Formula & Theory & Remark & Result \\
\hline
rhombohedral MnTiO3 (01-12)/monoclinic AlGa3N4 (010) [wurtzite (11-20)] heterointerface & r²SCAN+rVV10 with HSE06 band edges & - & valence band discontinuity ΔE_v (positive if higher in MnTiO3) 0.26 eV; conduction band discontinuity ΔE_c (positive if higher in MnTiO3) -0.12 eV \\
bcc Nb (100) on a vacancy-ordered double perovskite Cs2ZrCl6 (100) substrate & r²SCAN+rVV10 with HSE06 band edges & this method failed a lab check: a barrier's change between two metals on one substrate & n-type Schottky barrier height 0.50 eV; p-type Schottky barrier height 4.42 eV \\